| Formula | Symmetry | Theory | Energy of formation [eV per atom] |
|---|---|---|---|
| MnTmB$_{3}$C | Pbam | DFT-PBE | -0.5 |